Computed values

| compound | symmetry | case | method | result |
|---|---|---|---|---|
| Ta12Y4O35S | Cm | temperature: 300 | PET-OMAD, anharmonic (SCPH), on a structure that the potential relaxed and DFT didn't | MLIP-based SCPH lowest static phonon frequency of the superlattice at room temperature 43 cm⁻¹; SCPH static frequency of the lowest cell-doubling phonon at room temperature with an MLIP 43 cm⁻¹; lowest static optical phonon frequency at Γ, if that mode is polar (SCPH, ML potential, 300 K) 49 cm⁻¹; anharmonicity measure σ including zero-point motion at room temperature from SCPH with a machine-learned potential 0.23; vibrational contribution to the free energy at room temperature by SCPH with a machine-learned force field (MLFF) 37.5 meV per atom; temperature above which the structure is dynamically stable by SCPH with a machine-learning interatomic potential 0.0 K |
| ReMoCsO7 | Cmc2_1 | temperature: 300 | PET-MAD, anharmonic (SCPH), on a structure that the potential relaxed and DFT didn't | MLIP-based SCPH lowest static phonon frequency of the superlattice at room temperature 14 cm⁻¹; SCPH static frequency of the lowest cell-doubling phonon at room temperature with an MLIP 14 cm⁻¹; anharmonicity measure σ including zero-point motion at room temperature from SCPH with a machine-learned potential 0.23; vibrational contribution to the free energy at room temperature by SCPH with a machine-learned force field (MLFF) 28.6 meV per atom; temperature above which the structure is dynamically stable by SCPH with a machine-learning interatomic potential 0.0 K; degree of anharmonicity σ at room temperature from SCPH with a machine-learning interatomic potential, neglecting zero-point vibrations 0.25 |